Calculated properties

| Formula | Space group | Theory | Remark | Result | observed |
|---|---|---|---|---|---|
| orthorhombic YFeO3 | Pnma | PBE+D3 | the highest of several in any direction | longitudinal optical phonon frequency at the Γ point 554 1/cm | - |
| Na2SO4-V | - | RPBE | - | static εr 7 | static permittivity 7.9 (298 K) |